Simulation summary

crystal  space group  system  method  remark  result
Co₂ZnSi  P4/mmm  -  DFT-r2SCAN  -  density of states within about 0.2 eV of the Fermi energy 0.523 states/eV per atom; mean carrier speed at the Fermi energy 2.946 10⁵ m/s
CoNi2Sn4  C2/m  (001) surface, 5.0 Å film  DFT-PBEsol  doubtful  density of states within about 0.2 eV of the Fermi energy 0.727 states/eV per atom
VHf₂NbC₄ (010)  C2/m  7.9 Å film  GAM  -  density of states within about 0.2 eV of the Fermi energy 0.298 states/eV per atom
PdAuAg₄ (100)  C2/m  8.5 Å film  DFT-HSE06  -  density of states within about 0.2 eV of the Fermi energy 0.240 states/eV per atom
Hf₂NiCu₃Ga₂ (112̄0)  P3m1  6.2 Å film  DFT-r2SCAN  -  density of states within about 0.2 eV of the Fermi energy 0.732 states/eV per atom
SrCuZn2Ga  Imm2  (010) surface, 8.5 Å film  DFT-HSE06  -  density of states within about 0.2 eV of the Fermi energy 0.506 states/eV per atom
BaIn₂Ga  Amm2  -  HSEsol  doubtful  density of states within about 0.2 eV of the Fermi energy 0.346 states/eV per atom
Sr₂Ga₂Ge (010)  C2/m  8.4 Å film  r2SCAN+D3(BJ)-ATM  -  density of states within about 0.2 eV of the Fermi energy 0.605 states/eV per atom
NiSnSb (0001)  R3̄m  7.0 Å film  rMS-RPBEl  -  density of states within about 0.2 eV of the Fermi energy 0.620 states/eV per atom
Hf₂Zn₃  -  slab cut parallel to the (001) plane, about 8 Å thick  DFT-HSE06  -  density of states within about 0.2 eV of the Fermi energy 0.766 states/eV per atom
YPt₃As (100)  I4mm  6.0 Å film  DFT-PBEsol  -  density of states within about 0.2 eV of the Fermi energy 0.513 states/eV per atom
HfPdCuIn  F-43m  -  WC  -  density of states within about 0.2 eV of the Fermi energy 0.389 states/eV per atom; mean carrier speed at the Fermi energy 5.129 10⁵ m/s
Mg2Ir2Si  P4/mbm  (100) surface, 9.1 Å film  r2SCAN+SOC  doubtful  density of states within about 0.2 eV of the Fermi energy 0.475 states/eV per atom
TaCu  -  slab cut parallel to the (101) plane, about 10 Å thick ({221} on the underlying cubic axes)  DFT-HSE06  -  density of states within about 0.2 eV of the Fermi energy 0.607 states/eV per atom
La₃Pt₂Ge₄ (010)  C2/m  6.5 Å film  r2SCAN+D3(BJ)-ATM  -  density of states within about 0.2 eV of the Fermi energy 0.587 states/eV per atom
Ag₄Al₃ (010)  Cm  5.9 Å film  DFT-r2SCAN  -  density of states within about 0.2 eV of the Fermi energy 0.332 states/eV per atom